Simulation summary

Formula	Symmetry	System	Functional	Result
zinc nitride (ZnN$_{6}$)	C2	-	r2SCAN meta-GGA	volume 14.1 Å^3/atom
LaAgMgGa4	P4/mmm	-	SOGGA	volume 20.4 Å^3/atom
Pt4ZnCuAl2	Cmmm	-	HSE06 hybrid DFT	heat of formation -0.92 eV atom⁻¹
strontium cadmium fluoride (SrCdF$_{4}$)	I4$_{1}$/a	on the lattice of SrZnF4	DFT (PBEsol)	ε(0) 10.8